Crystal & Symmetry & Case & Theory & Calculated largest eigenvalue gap in the neighborhood of the Fermi level [eV] & Calculated E$_{LUMO}$ − E$_{HOMO}$ [eV] \\
\hline
Mg4SnSi3N8 & C2 & neutral Mg vacancy (site 3 of 3), 32-atom cell & PBE+D3(BJ) & 1.857 & 0.000 \\